| Formula | Space group | System | Method | Remark | Result |
|---|---|---|---|---|---|
| α-Al2O3 | R-3c | Zn on Al's site next to interstitial H, net spin 2 μB at charge +2 and 1 μB at charge +1 | r²SCAN | it has rearranged away from the named sites; one charge would lose its carrier to a band; this method missed its lab check | transition level above valence band (+2/+1) -0.50 eV; transition level below conduction band (+2/+1) 7.65 eV |
| magnesium oxide | - | Ti_Mg-Na_Mg pair, charge +1, atom: Na with 6 O at 2.18 to 2.24 Å, part of the defect | PBEsol ΔSCF on r²SCAN geometries | such values missed their lab check, which had only other elements | core-level Na 1s binding-energy shift (relative to Na on Mg's site at charge -1) 0.92 eV |
| ZnO (P63mc) with Mn on 2.78% of the Zn sites (1.2×10²¹ cm⁻³) | - | periodic array of neutral dopants, at the undoped r2SCAN lattice, no spin-orbit coupling | TASK on r²SCAN geometries | not checked against measurements; the valence band edge is ill-defined | theoretical mean energy of the majority-spin Mn d level in the gap (above the valence band edge) 0.59 eV; theoretical bottom of the majority-spin Mn d level in the gap (above the valence band edge) 0.49 eV; theoretical top of the majority-spin Mn d level in the gap (above the valence band edge) 0.69 eV; filling of the majority-spin Mn d level in the gap 100 %; share on Mn of the majority-spin Mn d level in the gap 60 % |
| a-In-Ga-O (cation ratio In:Ga = 3:1) | - | O atom (bonded to 3 In; 3.47 Å from the defect) at interstitial H (charge -1; as H on metal; nearest metals In at 1.8 Å, In at 2.3 Å, Ga at 2.4 Å, Ga at 2.6 Å and Ga at 2.9 Å) | HSE06 on r²SCAN geometries | such values missed their lab check; a learned potential made the glass; it may ionize in a larger cell; usually not the lowest form at this charge | quadrupole coupling C_Q of ¹⁷O 3.97 MHz |
| wurtzite ZnO | P63mc | Cu on Zn's site next to a vacancy of O, charge 0, spin 1/2, about Cs symmetry, nucleus: Zn with 4 O at 1.96 to 2.00 Å, 3.22 Å from the atom with the most spin, mean of 2 alike | PBEsol on HSE06 geometries | this charge is never the stable one; not a gapped ground state in this method | quadrupole coupling eQVzz/h of ⁶⁷Zn -4.17 MHz; net spin on the atom (in its Voronoi cell) 0.003 electrons |
| cleavage of the Si–N bond of the silicon nitride cluster model SiF3-N(SiH3)2 by H3PO4 in aqueous solution | - | 2 added explicit waters, c(etchant) = 1 mol/L, along the associative path | PBE0-D3(BJ)/SMD//B3LYP-D4 | this method missed its lab check | Gibbs energy of the fourth transition state relative to the separated reactants (Si-O forms, 25 °C) 42.3 kJ/mol; Gibbs energy of the fourth intermediate relative to the separated reactants (adduct, 25 °C) 6.0 kJ/mol; Gibbs energy of the fifth transition state relative to the separated reactants (H transfer, 25 °C) 5.5 kJ/mol; Gibbs energy of the fifth intermediate relative to the separated reactants (adduct, 25 °C) 3.5 kJ/mol; Gibbs energy of the sixth transition state relative to the separated reactants (Si-N breaks and H transfer, 25 °C) 22.1 kJ/mol; Gibbs energy of the product complex relative to the separated reactants (25 °C) -15.4 kJ/mol |
| reaction Sc(N(CH3)2)3* → Sc(CH3NCH2)(N(CH3)2)2* + H* on Al/Sc-terminated Al3Sc(111) precovered with 3.4 CH3CH(CH2)CH3 per nm² | - | 2.03 nm² surface supercell | harmonic transition-state theory on rev-vdW-DF2 | this method missed its lab check on clean surfaces' barriers; may be too fast, as any rise to the separated fragments isn't counted | log10 of the forward rate constant in s⁻¹ (200 °C) -5.3; log10 of the forward rate constant in s⁻¹ (300 °C) -2.7; log10 of the forward rate constant in s⁻¹ (400 °C) -0.9; log10 of the reaction probability per collision from the gas (300 °C, if the layer doesn't block it) -13.7 |
| a-InGaZnO (In:Ga:Zn = 1:1:4) | - | H atom (neighbours Ga at 1.63 Å (which has 3 O), Zn at 1.84 Å (3 O); nearest O at 2.80 and 2.82 Å) at an O vacancy holding two H (charge 0; as two H on metals; the missing O was bonded to 1 In, 1 Ga and 2 Zn; nearest metals Ga at 1.8 Å, Zn at 2.1 Å, In at 2.4 Å, Zn at 2.6 Å and Ga at 3.3 Å) | r²SCAN | such values missed their lab check, which had only other elements; a learned potential made the glass | quadrupole coupling C_Q of ²H 0.063 MHz; field-gradient asymmetry η 0.38 |
| Al(N(CH3)2)2Cp/RuAl(110) (Al/Ru termination) | - | - | rev-vdW-DF2 | an adsorbate's ring lies on the surface, and has nearly left its metal | Al-C bond length within the adsorbate 2.05 Å; longest C-C bond length within the adsorbate 1.53 Å |
| single layer of NbOI2-structured TaOClI with Cl and I alternating on the bridging sites and the metal atoms paired across Cl | - | optimized after seeding polar displacements | LDA | not checked against measurements; it has no polar well | theoretical band gap 0.78 eV |
| NH adlayer/Al-terminated D0₂₃-ZrAl3(110) | - | 1.47 nm² surface supercell | rev-vdW-DF2 | not checked against measurements; the surface itself rearranges | mean formation energy per adsorbate (12.2 per nm², against NH3(g) and H2(g)) -0.86 eV; mean formation energy per adsorbate (14.3 per nm², against NH3(g) and H2(g)) -0.75 eV |
| gas-phase HI activation by Pt(CH3)2(CO) through oxidative addition to yield PtH(CH3)2I(CO) | - | - | ωB97X-D3(BJ) | - | Hirshfeld charge on the Pt in the first reactant 0.26 e; I-H distance (reacting bond in the second reactant) 1.61 Å; I-H Mayer bond order (reacting bond in the second reactant) 0.99; Hirshfeld charge on the I in the second reactant -0.06 e |
| perovskite BaZrO3 with 2 Ta for Zr and 1 Ba vacancy in 8 formula units | - | lowest arrangement found, stress-free, space group R-3m, pseudocubic axes a ≤ b ≤ c | PBEsol | the same calculation in PBEsol on the r2SCAN+rVV10 structure missed its lab check | optical permittivity along a 4.97; optical permittivity along b 4.97; optical permittivity along c 4.97 |
| amorphous Ga-Zn oxide (Ga:Zn = 2:1) | - | Ga atom (neighbours O at 1.86, 1.94, 1.98 and 2.03 Å; H at 1.86 Å; nearest metal Zn at 2.88 Å; 1.86 Å from the defect) with the most spin in its sphere at an O vacancy holding two H (charge +1; as H2; the missing O was bonded to 2 Ga and 2 Zn; nearest metals Ga at 2.2 Å, Ga at 2.3 Å, Zn at 2.3 Å, Zn at 2.4 Å and Zn at 3.4 Å) | r²SCAN | not checked against measurements; a learned potential made the glass; this method's Ga and In couplings were 30 to 70% too small in two measured radicals; the isotropic part lacks core polarization; this form is never the stable one in HSE06 | isotropic ⁶⁹Ga hyperfine coupling 1280 MHz; principal ⁶⁹Ga hyperfine value (smallest in size) 1235 MHz; principal ⁶⁹Ga hyperfine value (middle in size) 1239 MHz; principal ⁶⁹Ga hyperfine value (largest in size) 1367 MHz |
| amorphous SiOCN with 11 at.% H (Si40O40N18C10H14 model) | - | reaction Si-O + CH3OH → Si-OCH3 + H-O of one molecule with one Si-O bond, site selected as typical, Si–O distance 1.64 Å, first shell of 2 O and 2 C for the attacked Si and 2 Si for the leaving O, Si–O–Si = 120° | r²SCAN+rVV10 | barely checked against measurements; the glass is a bond-switching model; other bonds change too; probably about 0.2 eV too low, to judge by coupled cluster on molecules; the attacked bond doesn't fully break | transition-state energy (relative to the free gas and the empty glass) 1.95 eV; activation barrier (from the molecule's lowest state beside the bond) 2.72 eV |
| aqueous cleavage of the Si-H bond of Si(OH)-H on an edge of a ten-atom cage cut from silicon and capped with H, as on a (100) face (a cluster model of silicon) by OH⁻ with N(CH3)4⁺ | - | 1 M pre-complexed etchant, +3 explicit H2O, associative route | LC-ωPBE-D3(BJ)/SMD//B3LYP-D4 | this method missed its lab check | Gibbs energy barrier at 25 °C (largest rise from the reactants or any minimum reached first) 50.9 kJ/mol; log10 of the Eyring rate per bond in s⁻¹ (25 °C, 1 mol/L of preassociated etchant) 3.9 |